We ran LDA on GaN (wurtzite), Sc content 20.8% of cation sites (stress-free, one quasi-random Ga38Sc10N48 cell) (remark: not checked against measurements) and found that its longitudinal sound speed along c at open circuit is 7.43 km/s.

We ran r²SCAN+rVV10 on the etch step (*Ge)2(*SiH)GeH + H2O2(g) → (*Ge)(*SiH)GeH(OH) + *Ge(OH) (H2O2 breaking the Ge-Ge back bond) on Si0.5Ge0.5(100) 2×1 with a single H bonded to each dimer atom (1.22 nm² cell) (remark: this method missed its lab check on barriers; a higher saddle may lie on the way; a lower path may exist; a structure isn't fully relaxed; one random arrangement of the alloy; other bonds change too; the etchant has already bound at the start; the saddle covers only part of the step; the saddle may be that of another motion) and found that its reverse barrier (from an intermediate) is 5.41 eV.

When the acid hydrolysis of the Si-O bond in the silicon oxynitride cluster model Si(OSiH3)2(NH2)-OSiH3 by aqueous H3O⁺ (3 further explicit waters, etchant at 1 mol/L, associative path) is calculated with LC-ωPBE-D3(BJ)/SMD//B3LYP-D4 (remark: this method missed its lab check), the Gibbs energy of the fourth transition state relative to the separated reactants (Si-O breaks, 25 °C) is 29.5 kJ/mol and the Gibbs energy of the product complex relative to the separated reactants (25 °C) is 12.8 kJ/mol.

When adsorbed Br atom on Si-precovered Mo(110), Si precoverage 14.3 × 10¹⁴ cm⁻² (1.12 nm² cell) is calculated with rev-vdW-DF2, the net Bader charge on the adsorbate is -0.61 e, the work function change on adsorption is -0.05 eV and the highest harmonic wavenumber of the adsorbate is 184 cm-1.

We ran ωB97M-V//ωB97X-D3(BJ) on the gas-phase dissociative ionization e⁻ + ZnEtBr → ZnBr + C2H5⁺ + 2 e⁻ (remark: not checked against measurements) and found that its thermochemical threshold energy at 0 K is 10.89 eV.

When trimethoxy(propyl)silane adsorbed on amorphous Si3N4, surface groups: 4.3 NH2/nm² + 4.3 NH/nm² (1.16 nm² cell) is calculated with transition-state theory on HSE06-D3(BJ)//r²SCAN+rVV10 (remark: not checked against measurements; one patch of a glass that a learned potential made; the slab has a lower form), the Arrhenius activation energy of molecular desorption (250 °C) is 0.86 eV, the log10 of the rate constant of molecular desorption in s⁻¹ (150 °C) is 9.3, the log10 of the rate constant of molecular desorption in s⁻¹ (250 °C) is 11.3 and the log10 of the rate constant of molecular desorption in s⁻¹ (350 °C) is 12.6.

When an O atom (neighbours Ga at 1.85 Å (which has 4 O), In at 2.05 Å (5 O), Zn at 2.09 Å (5 O); 2.68 Å from the defect) at an O vacancy (charge +2; the missing O was bonded to 1 In, 1 Ga and 1 Zn; nearest metals Ga at 2.3 Å, In at 2.5 Å, Zn at 2.7 Å, Ga at 2.7 Å and Ga at 3.2 Å) in amorphous InGaZnO4 is calculated with r2SCAN (remark: not checked against measurements; a learned potential made the glass; without the cell's charged background, about 0.2 eV higher per unit of positive charge; with the core hole its sign may differ), the initial-state O 1s binding-energy shift (relative to its element's mean in the defect-free film) is 0.30 eV and the initial-state O 1s binding-energy shift (relative to the same atom without the defect) is 0.65 eV.

We ran RPBE//rev-vdW-DF2 on the reaction chain-C6* → 2 CCC* on Al-terminated RuAl(100) (chain-C6: a chain of bare carbon atoms) (remark: not checked against measurements) and found that its reaction energy (each species adsorbed separately) is 1.48 eV.

When a two-atom system of uncharged O and Pb in free space (lowest electronic state found, relative to the separate atoms) is calculated with scalar-relativistic Hartree-Fock (remark: not checked against measurements), the interaction energy (0.5 Å apart) is 1045.6 eV, the interaction energy (0.6 Å apart) is 585.7 eV, the interaction energy (0.7 Å apart) is 343.3 eV and the interaction energy (0.8 Å apart) is 208.6 eV.

We ran r²SCAN+rVV10 on the etch step (*O)2SiF2 + HF(g) + iPrOH(g) → (*O)SiF3 + *OH + CH3(CH(CH3)(OH))(g) (HF breaking the Si-O back bond, with iPrOH as the proton's relay; once the site has reacted with 1 HF) on amorphous SiO2 with 4.1 OH per nm² (at the Si that starts bonded to F at 1.57, F at 1.58, O at 1.60 and O at 1.61 Å, whose 1.61 Å bond breaks, 1.45 nm² cell) (remark: one patch of a glass that a learned potential made; one site of one small amorphous model; the surface is metastable, as it has a lower form) and found that its change in the cell's outward dipole (after the step, with any gaseous product gone, from the surface before the step) is -0.15 e Å.

When SF4 adsorbed on a bare CoSi2(111) slab with a Si-Co-Si surface trilayer (coverage 0.91 per nm², intact) is calculated with r²SCAN+rVV10 (remark: at best metastable, as a reacted form is lower in r2SCAN+rVV10), the shortest nonbonded distance from adsorbate S to surface Si is 3.58 Å and the largest change in S-F bond length on adsorption is 0.014 Å.

We ran CCSD(T) with measured sublimation enthalpies and rev-vdW-DF2's formation energy of the solid on the reaction Ta((CH3)3CN)(N(CH3)2)3(g) + 3 Al(CH3)3(g) → Al3Ta(s) + CH3C(CH2)CH3(g) + 3 CH3NCH2(g) + 4 C2H4(g) + HCN(g) + 7 H2(g) and found that its reaction enthalpy at 298 K is 9.08 eV.

When Al on C's site in 4H-SiC in P63mc (4H polytype, hexagonal (h) C site, charge -1, no free-carrier scattering, 1e20 defects/cm³) is calculated with r²SCAN + T-matrix and Boltzmann transport (remark: this method missed its lab check on dopants that give free carriers; the defect's scattering is probably a little low), the mean phonon-defect scattering rate from the force-constant change alone (2 THz) is 0.27 ns⁻¹, the mean phonon-defect scattering rate from the force-constant change alone (3 THz) is 1.4 ns⁻¹, the mean phonon-defect scattering rate from the force-constant change alone (4 THz) is 5.1 ns⁻¹, the mean phonon-defect scattering rate from the force-constant change alone (6 THz) is 70 ns⁻¹, the mean phonon-defect scattering rate from the force-constant change alone (8 THz) is 210 ns⁻¹ and the mean phonon-defect scattering rate from the force-constant change alone (12 THz) is 130 ns⁻¹.

When the gas-phase electron-impact dissociative ionization e + WO3 → WO2⁺ + O + 2e is calculated with r²SCAN-D4//ωB97X-D3(BJ) (remark: not checked against measurements), the thermochemical threshold energy at 0 K is 15.06 eV.

When N on O's site in β-Ga2O3 in C2/m (threefold (two tetrahedral Ga neighbors) O site, neutral, 1 unpaired electron) is calculated with HSE06, the distance from N to Ga (the 2 nearest Ga) is 1.88 Å, the stretching force constant between N and Ga (the 2 nearest Ga) is 13.4 eV/Å², the distance from N to Ga (the 3rd nearest Ga) is 1.96 Å and the stretching force constant between N and Ga (the 3rd nearest Ga) is 8.4 eV/Å².

We ran a collision-limit estimate on CCSD(T)//PBE0-D3(BJ) on the gas-phase reaction SiF4(NH3) → SiF4 + NH3 (remark: not checked against measurements; at the collision or kT/h limit) and found that its log10 of an upper bound on the high-pressure rate constant in s⁻¹ (200 °C) is 13.0.